First-principles data

At the PET-OMAD-S (machine-learned potential) level, AuCuBa₂ in No. 194 shows a volume of 36.5 Å³ per atom. At the rVV10 level, ZnSnP2 in P-4m2 (+1.6% biaxial strain in the (001) plane) shows a computed smallest direct gap of 0.433 eV. When unstrained ZnSnP2 (chalcopyrite, I-42d) is measured, the band gap is 1.45 eV. At the r2SCAN+D3(BJ)-ATM level, HfGa₂MgO₆ in No. 146 (-2.4% strain applied along the [11-20] axis) shows a computed band gap of 4.41 eV. At the HSE06 level, MoWGeSi₃ in No. 8 shows a density of states within about 0.2 eV of the Fermi level of 0.053 states/eV per atom. At the r2SCAN level, Cs2Zn2SnTe4 in C2/m (remark: doubtful) shows a mean electronic relative permittivity of 7.382 and a long-wavelength refractive index (mean over directions) of 2.717. At the PBEsol level, Ti2CoAl8 in P4/mmm shows a resistivity at 300 K of 18.2 μΩ cm. At the SevenNet-l3i5 (machine-learned potential) level, AlGa₃In₃Sb₇ in No. 160 shows a shear modulus (Hill average) of 14.91 GPa, a Young's modulus (Hill average) of 38.78 GPa, an elastic constant C11 of 56.04 GPa, an elastic constant C12 of 23.48 GPa, an elastic constant C13 of 19.38 GPa and an elastic constant C33 of 55.23 GPa. At the PBEsol level, KHTe in No. 11 shows an energy of formation of -0.50 eV per atom. At the BLYP level, Ag₃AsSe₄ in No. 215 (-2.4% (111) biaxial strain) shows a density of states within about 0.2 eV of the Fermi level of 0.726 states/eV per atom, an energy relative to the unstrained cell of 5.043 meV/atom and a mean in-plane stress, positive in tension of -1.141 GPa. At the r2SCAN level, SnV₂ in No. 139 shows a lowest optical phonon at the zone centre (negative if imaginary) of 182.3 cm⁻¹. At the HSE06 level, MgZr6Al in P4/mmm (remark: without LO-TO splitting) shows a top optical phonon of 261 cm⁻¹. According to PBEsol, AuCuBa₂O₄ in No. 123 (-1% (100) biaxial strain) has a net moment of 0.05 μB per atom. At the PBEsol level, GaAlPdRu in No. 47 shows a bulk modulus of 201 GPa. At the PBEsol level, Al₂CdSeTe₃ in No. 1 (-1.5% strain applied along the [010] axis) shows an energy relative to the unstrained cell of 0.617 meV/atom and a uniaxial stress, positive in tension of -0.433 GPa. According to PBEsol, InCu in No. 191 has a density of states within about 0.2 eV of the Fermi level of 0.334 states/eV per atom, a Drude plasma energy (mean over directions) of 6.507 eV, a Drude plasma energy (in the basal plane) of 6.198 eV, a Drude plasma energy (along c) of 7.085 eV, a resistivity times mean free path, ρλ (mean over directions) of 11.39 10⁻¹⁶ Ω m² and a resistivity times mean free path, ρλ (in the basal plane) of 12.09 10⁻¹⁶ Ω m². At the BEEF-vdW level, Mo2S3Te in P3m1 shows a volume of 21.0 Å³ per atom.